DFT results

## BaTiO3 perovskite, film orientation: (001), biaxial strain: -2%, SG: P4mm, axes: pseudocubic, a ≤ b
r2SCAN+rVV10 results
remark: this method missed its lab check; the cell is polar, so this may be a frozen ferroelectric's response; r2SCAN+rVV10 missed a lab check of how strain shifts anatase's soft mode
frequency of the a-polarised soft phonon: 90 cm⁻¹
soft-mode frequency along the b axis: 90 cm⁻¹
ω_soft (E ∥ c): 175 cm⁻¹
soft-mode share of the a-axis lattice permittivity: 0.99
ratio of the soft-mode dielectric strength to the ionic permittivity along b: 0.99
soft-mode fraction of the ionic dielectric constant along c: 0.40